Computed values

[PBEsol] tetragonal MoSi₂ [I4/mmm, No. 139], zinc substitutional on silicon (ZnSi) (remark: not checked against measurements): ΔEf relative to the most stable Zn site (Mo-rich limit set by E_f = 0 for a native defect) = 0.00 eV, ΔEf relative to the most stable Zn site (Si-rich limit set by E_f = 0 for a native defect) = 2.04 eV, formation energy above that of the most favorable Zn site, for chemical potentials at the middle of their allowed range = 0.00 eV
[RPBE] tetragonal CuAl₂ [I4/mcm, No. 140], zinc substitutional on copper (ZnCu) (remark: not checked against measurements): ΔEf relative to the most stable Zn site (Cu-rich limit set by E_f = 0 for a native defect) = 0.70 eV, ΔEf relative to the most stable Zn site (Al-rich limit set by E_f = 0 for a native defect) = 0.00 eV, formation energy above that of the most favorable Zn site, for chemical potentials at the middle of their allowed range = 0.14 eV
[RPBE] CoSi2 [Fm-3m], Zn on Co's site (remark: not checked against measurements): ΔEf relative to the most stable Zn site (Co-rich limit set by E_f = 0 for a native defect) = 0.61 eV, ΔEf relative to the most stable Zn site (Si-rich limit set by E_f = 0 for a native defect) = 0.00 eV, formation energy above that of the most favorable Zn site, for chemical potentials at the middle of their allowed range = 0.00 eV
[r2SCAN] cubic NiAl [Pm-3m, No. 221], zinc substitutional on aluminum (ZnAl) (remark: not checked against measurements): ΔEf relative to the most stable Zn site (Ni-rich limit set by E_f = 0 for a native defect) = 0.00 eV, ΔEf relative to the most stable Zn site (Al-rich limit set by E_f = 0 for a native defect) = 0.25 eV, formation energy above that of the most favorable Zn site, for chemical potentials at the middle of their allowed range = 0.00 eV
[r2SCAN] cubic RuAl [Pm-3m, No. 221], zinc substitutional on aluminum (ZnAl) (remark: not checked against measurements): ΔEf relative to the most stable Zn site (Ru-rich limit set by E_f = 0 for a native defect) = 0.00 eV, ΔEf relative to the most stable Zn site (Al-rich limit set by E_f = 0 for a native defect) = 1.40 eV, formation energy above that of the most favorable Zn site, for chemical potentials at the middle of their allowed range = 0.45 eV